[r2SCAN+rVV10] clean Co(0001) surface, surface Co atom (bonded to 9 Co, and to Mo of the adsorbate; level with the adsorbate-free surface's top heavy atom) beside reacted MoO2Cl2 (split into ClMoO2 (on Co) and Cl (on Co)), surface coverage 1.19 nm⁻² (remark: other products may be lower): shortest Co–Co bond length = 2.38 Å, d_max(Co–Co) = 2.59 Å, bond length between surface Co and adsorbate Mo = 2.32 Å